Simulation summary

Calculations on InGaO₃ II (shear strain of +3.38% between the [112̄0] and [0001] directions) with GGA-PBEsol yield a calculated direct gap E_g,dir of 1.784 eV. In experiments on unstrained InGaO3 (β-Ga2O3 type, C2/m), the band gap is 3.3 eV (approximate).
Calculations on Hf1 Ir2 Sc1 (space group P4/mmm) with r2SCAN+rVV10 yield an average volume per atom of 17.0 A^3/atom.
With rev-vdW-DF2, we obtain for Ge2PtSe2Te2 (space group C2/m) a length of lattice vector a of 11.54 angstrom, a unit-cell edge length b of 3.874 angstrom, a lattice constant c of 8.863 angstrom, a theoretical density of 7.101 g cm⁻³, a ⟨d_NN⟩ of 2.553 angstrom and a conventional-cell β of 117.2 degrees.
Calculations on Au8 Pd3 (space group C2/m) with EAM (force field) yield a compression modulus of 173 GPa.